Simulation summary

## Ag14GaGe in Amm2, neutral N interstitial defect, 32-atom cell, from the pure elements
r2SCAN+SOC results
remark: doubtful: it includes the strain energy of another functional's geometry
E_f: 1.9 eV

## Ta5Al3 in Fmmm, neutral B interstitial defect, 32-atom cell, Al-rich
PBEsol results
E_f: 0.2 eV

## Zr3Ta3Al2C4 in P3m1, neutral Zr vacancy (site 1 of 3), 36-atom cell, from the pure elements
PBEsol results
E_f: 5.2 eV

## GeSi11 in P31m, neutral Li interstitial defect, 36-atom cell, Si-rich
HSE06 results
remark: doubtful: it includes the strain energy of another functional's geometry
E_f: 0.5 eV

## W5Mo3 in P4/mmm, neutral W vacancy (site 2 of 3), 32-atom cell, Mo-rich
PET-OMat-S (machine-learned potential) results
E_f: 3.2 eV

## Pb4AsI5 in P-1, neutral Pb on the I site (site 1 of 3), 30-atom cell, from the pure elements
r²SCAN results
remark: doubtful
E_f: 2.9 eV

## Mg2Rh4SnGe in P4/mmm, neutral Ge-on-Mg antisite (14-fold site), 32-atom cell, from the pure elements
r²SCAN results
E_f: 1.6 eV

## ZrNbCo4 in F-43m, neutral Nb vacancy, 24-atom cell, from the pure elements
HSE06 results
remark: doubtful: it includes the strain energy of another functional's geometry
E_f: -0.2 eV